NbCo<sub>2</sub>Pd (P4/mmm) by r²SCAN -> mean atoms-in-molecules (AIM) basin volume for Nb 12.4 Å3, mean atoms-in-molecules (AIM) basin volume for Co 11.9 Å3, mean atoms-in-molecules (AIM) basin volume for Pd 15.8 Å3
Ta<sub>3</sub>Nb<sub>2</sub>V (C2/m) by r²SCAN -> formation energy 0.01 eV per atom
Na2Ca3HfO6 (C2/m) by r²SCAN -> electron density-of-states effective mass 0.95 m0, effective density of states in the conduction band at 300 K 2.3e+19 cm^-3, energy offset of the second conduction band from the first 0.80 eV, hole mass 2.2 m0, m<sub>dh</sub>* 2.3 m0, effective valence band density of states (300 K) 8.7e+19 cm^-3
GdCo<sub>3</sub>B<sub>2</sub> (P6/mmm) by r²SCAN -> electronic density of states at the Fermi level N(E<sub>F</sub>) 0.34 per eV per atom
K3AmO4 (P2/c) by r²SCAN -> NN Am–O separation 2.06 angstrom, NN K–O separation 2.59 angstrom
YSc2MgN (P4/mmm) by r²SCAN -> occupation n_4d per Y atom 2.3, occupied Y 4d band centre relative to E<sub>F</sub> -1.49 eV, occupation n_3d per Sc atom 1.8, occupied Sc 3d band centre relative to E<sub>F</sub> -1.51 eV, occupation n_2p per N atom 4.3, occupied N 2p band centre relative to E<sub>F</sub> -3.95 eV
Ac<sub>2</sub>InSbO<sub>7</sub> (Imma) by r²SCAN -> NN Sb–O separation 2.00 angstrom, NN In–O separation 2.16 angstrom, NN Ac–O separation 2.36 angstrom
C<sub>4</sub>H<sub>17</sub>MnN<sub>3</sub>O<sub>10</sub>S (P-1) by HSE06 -> largest absolute integrated magnetization in any Mn atomic sphere 4.31 Bohr magnetons
LiFe(AsO<sub>4</sub>)(OH) (P-1) by r²SCAN+U -> mean atoms-in-molecules (AIM) basin volume for Li 3.2 Å3, mean atoms-in-molecules (AIM) basin volume for Fe 7.6 Å3, mean atoms-in-molecules (AIM) basin volume for H 2.0 Å3, mean atoms-in-molecules (AIM) basin volume for As 7.5 Å3, mean atoms-in-molecules (AIM) basin volume for O 14.7 Å3
RaDyAgTe<sub>3</sub> (Cmcm) by r²SCAN+rVV10 -> NN Ag–Te separation 2.79 angstrom, NN Dy–Te separation 3.08 angstrom, NN Ra–Te separation 3.54 angstrom
NaLiCeF<sub>6</sub> (P-31c) by HSE06 -> computed smallest valence-to-conduction band separation at the same k-point 5.33 eV, computed E<sub>g</sub> (with SOC) 5.20 eV, computed smallest same-k valence-to-conduction gap with SOC 5.20 eV
YRu<sub>2</sub>GeSi (I4mm) by r²SCAN -> electronic density of states at the Fermi level N(E<sub>F</sub>) 0.42 per eV per atom
FeRhSbO<sub>6</sub> (P-31c) by r²SCAN+U -> logarithmic derivative of the magnetic moment with respect to volume 0.10, bulk modulus B 184 GPa
Zn<sub>5</sub>Ge (Cmmm) by r²SCAN -> unscreened Drude plasma frequency ħω_p 9.98 eV, lowest unscreened intraband plasma energy over electric-field directions 9.82 eV, lowest plasmon energy 13.38 eV, −Re(ε)/Im(ε) at a wavelength of 633 nm 1.4, solar absorptance at zero transmittance 13 %, light transmittance τ<sub>v</sub> of a 10 nm layer 10 %
LaMg<sub>3</sub>Pd (P2<sub>1</sub>/m) by r²SCAN -> abs. cross section per particle volume (small sphere in water, 400–700 nm) 22 μm²/μm³, abs. cross section per particle volume (small sphere in water, 700–1350 nm) 4.3 μm²/μm³
Ag<sub>2</sub>PdF<sub>6</sub> (P-31m) by r²SCAN -> energy above the convex hull 0.0 meV atom⁻¹, E<sub>coh</sub> 3.12 eV per atom, theoretical density 5.68 g/cm3
KGeH3 (Pnma) by r²SCAN -> electron density-of-states effective mass 1.1 m0, effective density of states in the conduction band at 300 K 2.8e+19 cm^-3, energy offset of the second conduction band from the first 0.02 eV, hole mass 2.1 m0, m<sub>dh</sub>* 4.2 m0, effective valence band density of states (300 K) 2.2e+20 cm^-3
PdPtAuB (R3m) by r²SCAN -> bandwidth of hyperbolic dispersion 0.29 eV, average interband contribution to Im(ε) in the 800–2500 nm range 23
HfGeVO6 (P42nm) by r²SCAN+U -> stiffness coefficient c<sub>11</sub> 316 GPa, stiffness coefficient c<sub>12</sub> 191 GPa, stiffness coefficient c<sub>13</sub> 166 GPa, stiffness coefficient c<sub>33</sub> 468 GPa, stiffness coefficient c<sub>44</sub> 116 GPa, stiffness coefficient c<sub>66</sub> 237 GPa
Y<sub>4</sub>NbN<sub>5</sub> (I4) by r²SCAN -> ε<sub>2</sub> at 3 eV excluding the intraband (Drude) term 3.3, ε<sub>2</sub> at 5 eV excluding the intraband (Drude) term 5.0
La<sub>5</sub>Cu<sub>2</sub>Ag (I4/mcm) by r²SCAN (remark: elastically unstable) -> theoretical density 6.73 g/cm3
NaTlCeF<sub>6</sub> (P-31c) by r²SCAN -> energy above the convex hull 66 meV atom⁻¹, E<sub>coh</sub> 4.66 eV per atom, theoretical density 4.47 g/cm3, formation energy per atom including spin-orbit coupling -3.265 eV per atom
Cs<sub>2</sub>AmCl<sub>6</sub> (I4/mmm) by r²SCAN+rVV10 -> volume 31.7 A^3/atom
LiCuAl<sub>2</sub>S<sub>4</sub> (I-4) by r²SCAN -> formation energy -1.22 eV per atom